Calculated properties

MS2 predicts that Ir3Ca2As4 (space group No. 99) (uniaxially strained by +1.5% along [001], zero transverse strain) (remark: doubtful) has a DOS near E_F (about ±0.2 eV) of 0.397 states/eV per atom.
r²SCAN+rVV10 predicts that YbCo2Ga2 (space group I4/mmm) (remark: doubtful: the average over energy may be far from the value at the Fermi level itself, and can even change the other way) has a DOS near E_F (about ±0.2 eV) of 1.728 states/eV per atom.
DFT-r2SCAN gives MoAs2 (space group Cmc21) (-2% biaxial strain in the (001) plane) a DOS near E_F (about ±0.2 eV) of 0.162 states/eV per atom, an E(ε) − E(0) of 13.69 meV atom⁻¹ and a direction-averaged in-plane stress σ_ip (positive for tension) of -6.451 GPa.
WC predicts that Tl5CuO2Te (space group P4/mmm) has a DOS near E_F (about ±0.2 eV) of 0.316 states/eV per atom.
AM05 gives IrV4Nb (space group No. 216) (keeping the NbV4Co lattice) a DOS near E_F (about ±0.2 eV) of 1.296 states/eV per atom.
BEEF-vdW predicts that MnCsOSe (space group No. 129) (remark: not the ground state) has a DOS near E_F (about ±0.2 eV) of 0.903 states/eV per atom, a spin polarisation of the electronic states near the Fermi level of 99.47 % and a maximum local spin moment of 4.054 Bohr magnetons.
PBEsol+U+SOC gives infinite-layer NiPrO2 a DOS near E_F (about ±0.2 eV) of 0.311 states/eV per atom and a maximum local spin moment of 1.882 Bohr magnetons.
DFT-HSE06 gives Ni2ZnSn4 (space group R-3m) a DOS near E_F (about ±0.2 eV) of 0.311 states/eV per atom.